DFT results

Mg4SnSi (R-3m, rhombohedral) | DFT-HSE06 | ion-clamped dielectric constant 14.3 | index of refraction (n) 3.78 | linear birefringence 0.013 | R (below Eg) 0.338 | electronic polarisability 27.4 Å³ per formula unit
AlB2-type zirconium boride, electrons as charge carriers | r²SCAN + SOC (remark: The undoped crystal's own electrons and holes change the coefficient by 10 μV/K or more up to 10²¹ per cm³ at 300 K, up to 10²¹ at 600 K and up to 10²¹ at 900 K, and the second set's often at heavier doping and lower temperature too. Those values hang on the overlap, and on giving electrons and holes the same relaxation time. r2SCAN can close a real gap. HSE06 gives these bands no gap) | Seebeck coefficient at 900 K and a carrier concentration of 1e+18 cm⁻³ -33 μV K⁻¹ | Seebeck coefficient at 900 K and a carrier concentration of 1e+19 cm⁻³ -33 μV K⁻¹ | Seebeck coefficient at 900 K and a carrier concentration of 1e+20 cm⁻³ -33 μV K⁻¹ | Seebeck coefficient at 900 K and a carrier concentration of 1e+21 cm⁻³ -30 μV K⁻¹
LaTi3O7 (P21/m, monoclinic) | r²SCAN+U | mean phonon frequency ⟨ω⟩ for La atoms 115 cm⁻¹ | mean phonon frequency ⟨ω⟩ for Ti atoms 301 cm⁻¹ | mean phonon frequency ⟨ω⟩ for O atoms 416 cm⁻¹
vanadium(IV) oxide(A) (P4/ncc, tetragonal), at 600 K | r²SCAN+U | median MFP of heat-carrying phonons 25 nm | median vg (heat carriers) 3.6 km s⁻¹ | median relaxation time of heat-carrying phonons 5.0 ps
YAlTiO5 (Pbam) | DFT-r2SCAN | E_form -3.56 eV atom⁻¹
ScInO3 (R-3), at 600 K | DFT-r2SCAN | median MFP of heat-carrying phonons 38 nm | median vg (heat carriers) 3.5 km s⁻¹ | median relaxation time of heat-carrying phonons 8.7 ps
WMo3Te2Se6 (P3m1), at 300 K | r²SCAN+rVV10 | frequency below which phonons contribute 50% of κL in 100 nm grains 81 cm⁻¹ | frequency below which phonons contribute 90% of κL in 100 nm grains 130 cm⁻¹
Nb2CP MAX phase | DFT-r2SCAN | ħω_p,a 5.0 eV | ωp (E ∥ c) 5.4 eV
MgVO(AsO4) (P212121, orthorhombic) | DFT-r2SCAN (remark: without LO-TO splitting) | ω_max(Γ) 907 cm⁻¹
BaCoRhO6 (P1, triclinic) | r²SCAN+U and HSE06 (remark: signs depend on the cell's orientation) | piezoelectric coefficient d11 2.4 pC/N | piezoelectric coefficient d12 -1.7 pC/N | piezoelectric coefficient d13 -1.8 pC/N | piezoelectric coefficient d14 -6.0 pC/N | piezoelectric coefficient d15 -2.6 pC/N | piezoelectric coefficient d16 0.9 pC/N
ZrNi2P2 (I4/mmm, tetragonal) | DFT-r2SCAN | slope of ω(P) for the highest-energy phonon 7.0 cm-1/GPa | Grüneisen parameter of the highest-frequency mode 2.92 | minimum phonon Gruneisen parameter with a low-frequency cutoff of 50 cm-1 1.97 | bulk modulus (K) 188 GPa
BaPd (Cmcm, orthorhombic) | DFT-r2SCAN | ⟨ωph⟩ 73 cm⁻¹ | Debye temperature θD from the average phonon frequency 140 K | largest gap in the vibrational density of states (VDOS) 0 cm⁻¹ | zero-point energy correction 13.6 meV per atom | gravimetric heat capacity at constant volume (298 K) 0.202 J/g·K
Cd2SnGeP4 (I-4), electrons | HSE06 + SOC | maximum power factor divided by relaxation time at 300 K 1.6 ×10¹⁰ W/(m K² s) | maximum power factor divided by relaxation time at 600 K 11 ×10¹⁰ W/(m K² s) | maximum power factor divided by relaxation time at 900 K 34 ×10¹⁰ W/(m K² s)
Sr2ZnP2 (Cmc21, orthorhombic) | r²SCAN and r²SCAN+rVV10 | largest linear electro-optic coefficient 0.88 pm/V | max. electro-optic FOM (n³r) 21.5 pm/V | maximum electro-optic figure of merit n³r/ε (ε along the field) 1.19 pm/V
SnTa3S6 (P63/mcm, hexagonal) | DFT-r2SCAN | plasma frequency ωp 2.4 eV | r.m.s. band velocity at the Fermi level 0.43 ×10⁶ m/s | Fermi-level density of states g(EF) summed over spin 0.25 per eV per atom | electron-phonon coupling strength 0.38 | electron–phonon transport coupling constant λtr 0.36 | phonon energy at which the cumulative transport electron-phonon coupling reaches half its total 14 meV
ordered Ga0.5Al0.5Sb (I-42d, tetragonal) | DFT-r2SCAN (remark: signs depend on the cell's orientation) | nonlinear optical coefficient d14 137 pm/V